Calculated properties

monoclinic hafnium oxide [P2<sub>1</sub>/c], H–W defect pair (H<sub>i</sub>–W<sub>Hf</sub>), charge -1, spin 1, about C1 symmetry, nucleus: Hf with 7 O at 2.03 to 2.27 Å, 3.3 Å from the atom with the most spin
functional: r²SCAN on HSE06 geometries
Voronoi spin population of the atom: 0.006 electrons

Al4Sb3As [P-43m], C on Sb's site, an ordered alloy
functional: hybrid DFT (HSE06)
remark: not checked against measurements
highest thermodynamically stable charge state: 0.00 e
lowest stable charge state: -1 e

bare AlN(10-10), ordered monolayer of the amine C4H11N (R-NH2 → RNH2*, R = butyl)
functional: r²SCAN+rVV10 on rev-vdW-DF2 geometries
remark: this kind of calculation missed its lab check; at one density or more, protons moved, so the layer isn't quite the equation's product
packing density with the lowest energy per molecule among 2.59, 3.24 and 4.32: 2.59 molecules/nm²

glassy HfF<sub>4</sub>, reaction Hf(NMe2)3* + F* → Hf vacancy + HfF(NMe2)3(g) at a top Hf atom (originally bonded to 6 F), cell area 1.39 nm²
functional: ωB97M-V//r²SCAN+rVV10
remark: not checked against measurements; a state may be metastable; one site of one small amorphous model
energy cost of releasing the etch product from the surface into the gas phase: 3.51 eV

β-gallium oxide [C2/m], Pd at the Ga position (Pd<sub>Ga</sub>), charge -1, spin 1, on the Ga site with 6 O at a mean 2.00 Å, about Cs symmetry, nucleus: Ga with 4 O at 1.84 Å, 3.29 Å from the atom with the most spin
functional: r²SCAN on HSE06 geometries
Voronoi spin population of the atom: 0.000 electrons

the reaction N2H4* → 2 NH2* on Mo(110) precovered with 2.7 N(CH3)2 per nm², 1.12 nm² cell
functional: harmonic transition-state theory on r²SCAN+rVV10//rev-vdW-DF2
remark: the same calculation in rev-vdW-DF2 missed its lab check on clean surfaces' barriers
log10 k<sub>f</sub>(200 °C) in s⁻¹: 11.2
log10 k<sub>f</sub>(300 °C) in s⁻¹: 11.6
log10 k<sub>f</sub>(400 °C) in s⁻¹: 11.8
common logarithm of the rate constant of the back reaction in s⁻¹ per site, at 300 °C and unit coverages: -16.7

gaseous GaH2(NEt2), name: (diethylamido)dihydridogallium
functional: binary-encounter-Bethe (BEB) theory on G0W0 levels//ωB97X-D3(BJ)
remark: not checked against measurements
70 eV total electron ionisation (EI) cross-section: 18.2 Å²
100 eV total electron ionisation (EI) cross-section: 17.7 Å²
200 eV total electron ionisation (EI) cross-section: 14.2 Å²
500 eV total electron ionisation (EI) cross-section: 8.54 Å²
1000 eV total electron ionisation (EI) cross-section: 5.27 Å²

non-crystalline In–Ga–Zn oxide with [In]:[Ga]:[Zn] = 4:2:3, Zn atom (bonded to 4 O; to 5 O without the defect; 3.50 Å from the defect) at an O vacancy with one H 2.8 Å away (charge -1; as H on metal; the missing O was bonded to 3 In; the metals nearest to the vacant site are In at 1.9 Å, In at 2.0 Å, In at 2.5 Å, In at 3.1 Å and In at 3.2 Å)
functional: DFT (r2SCAN)
remark: not checked against measurements; a learned potential made the glass; metals trap two of the electrons, and in HSE06 such forms are almost never as stable as charge +1; without the cell's charged background, about 0.2 eV higher per unit of positive charge; with the core hole its sign may differ
Zn 1s binding energy shift in the initial-state approximation, relative to the Zn mean in the pristine film: -0.20 eV
defect-induced initial-state shift in the Zn 1s binding energy of the same atom: 0.12 eV

clean (10-10) surface of wurtzite ZnO, adsorbed product of the step SiH3* → SiH2* + H* (earlier: SiH3(NiPr2) dissociates at its bond to NiPr2), at a coverage of 0.75/nm²
functional: r²SCAN on r²SCAN+rVV10 geometries
remark: the product may have lower forms
E<sub>vac</sub>(with adsorbate) − E<sub>vac</sub>(without adsorbate): -0.34 eV

reaction SiH<sub>3</sub>N(CH<sub>3</sub>)<sub>2</sub>* → SiH<sub>2</sub>N(CH<sub>3</sub>)<sub>2</sub>* + H* on Si-terminated PtSi(011) (axes b < a < c) precovered with 15.8 Si per nm², A = 1.58 nm²
functional: optB88-vdW//rev-vdW-DF2
remark: the same calculation in rev-vdW-DF2 missed its lab check on clean surfaces' barriers; the surface itself rearranges; the search may have missed a lower arrangement of the layer; it binds differently on the clean surface
transition-state energy relative to that on the clean surface, both referenced to the gas phase: 0.61 eV

the gas-phase protolysis NiCp(NO) + N2H4 → Ni(NH2NH)(NO) + CpH
functional: ωB97X-D3(BJ)
H-C distance (new bond, second product): 1.11 Å
Mayer bond index for the H-C bond formed in the second product: 0.92

amorphous InGaZn<sub>4</sub>O<sub>7</sub> with an amorphous Al<sub>2</sub>O<sub>3</sub> overlayer, O atom (bonded to 1 H at 0.97 Å, 1 Al at 1.88 Å and 1 Zn at 1.92 Å; bonded to the added H; 0.3 Å into the amorphous Al2O3 from the interface) at an O vacancy with added 2 H (charge +4; 0.3 Å into the amorphous InGaZn4O7 from the interface) in a stack
functional: PBEsol ΔSCF on HSE06 geometries
remark: atoms' shifts narrowly missed their lab check; one small model of the interface; includes a wider rearrangement of the stack; an unsure alignment; atoms move off their sites; the passivant doesn't stay bonded at the defect
E<sub>B</sub> − ⟨E<sub>B</sub>⟩ for O 1s (average taken inside the amorphous Al<sub>2</sub>O<sub>3</sub> without the defect): 2.17 eV
ΔE<sub>init</sub>(O 1s) relative to the mean binding energy inside defect-free a-Al<sub>2</sub>O<sub>3</sub>: 2.23 eV
screening contribution to the O 1s binding-energy shift with respect to the average inside the a-Al<sub>2</sub>O<sub>3</sub> without the defect: -0.06 eV